First-principles data

With HSE06 on r2SCAN geometries, we obtain for the 24 Ga atoms in amorphous form of InGaZnO4 (quenched, defect-free, sample ID 3) (remark: such values missed their lab check; a learned potential made the glass) a site-averaged absolute value of C_Q for ⁷¹Ga (all Ga sites) of 17.1 MHz, an average absolute ⁷¹Ga NQCC (C_Q) across the 20 sites bonded to 4 O atoms of 17.2 MHz and an average absolute ⁷¹Ga NQCC (C_Q) across the 4 sites bonded to 5 O atoms of 16.3 MHz. With r2SCAN+rVV10, we obtain for the reaction Si-O + H2O → Si-OH + H-O of one molecule with one Si-O bond in ordinary-density a-SiO2 constructed with a bond-switching algorithm (at one 1.64 Å bond picked for a low product, with the attacked Si bonded to 4 O, and the leaving O to 2 Si at an angle of 143° to the bond, in the product) (remark: the glass is a bond-switching model) a distance between the attacked Si and the leaving O of 3.43 Å, a distance of the molecule's oxygen atom from the attacked silicon atom of 1.61 Å, a separation of the migrating hydrogen from the molecule-derived oxygen of 3.26 Å and an O···H distance (leaving atom to transferred atom) of 0.97 Å.